compound; system; theory; remark; ΔE_seg (reference: solute at its most stable site in bulk Cu, negative = favourable) [eV]
interstitial H at an asymmetric Σ75 (3 -4 0)/(2 -11 10) GB in fcc Cu, 52.2°; number 78 of 151 candidate sites, most stable first, ranked by a machine-learned force field, solute areal density 1.04 nm⁻²; r²SCAN; not checked against measurements; 0.03